Simulation summary

monoclinic HfO2 (space group P21/c), interstitial Fe, in its lowest form at each charge by hybrid DFT (HSE06) (remark: not checked against measurements) → relaxation volume in charge state +1 with the Fermi level at the valence band maximum 6.6 Å3, relaxation volume in charge state +1 with the Fermi level at the conduction band minimum 6.7 Å3
3C-carborundum, phosphorus at the silicon position neighboring a silicon vacancy, lowest-energy configuration for each charge state by DD-r2SCAN (remark: the spin is unsure; not checked against measurements) → Ω<sub>rel</sub> at q = 0 -0.2 Å3, lowest (most negative or least positive) strain derivative of the formation energy among defect orientations, (001) biaxial tension, q = 0 -16 meV/%, max. slope of formation energy vs. (001) biaxial tensile strain across orientational variants of the defect, charge 0 13 meV/%, rate of change of the formation energy with uniaxial-stress tensile strain along [110], q = 0, lowest value over orientations -19 meV/%, dE_f/dε for uniaxial stress ∥ [110] (ε > 0 in tension, q = 0, max. over orientations) 8 meV/%
elemental silicon (Si), tellurium substitutional neighboring a zinc substitutional, lowest-energy configuration for each charge state by hybrid DFT (HSE06) → Ω<sub>rel</sub> at q = 0 14.2 Å3, rate of change of formation energy with (001) in-plane biaxial tensile strain at charge 0 -110 meV/%, rate of change of the formation energy with uniaxial-stress tensile strain along [110], q = 0, lowest value over orientations -57 meV/%, dE_f/dε for uniaxial stress ∥ [110] (ε > 0 in tension, q = 0, max. over orientations) -45 meV/%
monoclinic zirconium oxide (space group P2<sub>1</sub>/c, No. 14), titanium at the zirconium position neighboring an oxygen self-interstitial, lowest-energy configuration for each charge state by DFT (r2SCAN) (remark: not checked against measurements) → Ω<sub>rel</sub> at q = 0 4.4 Å3, rate of change of formation energy with (001) in-plane biaxial tensile strain at charge 0 138 meV/%, ∂E<sub>form</sub>/∂ε for [100] uniaxial loading with free lateral relaxation, tensile strain positive, charge 0 -38 meV/%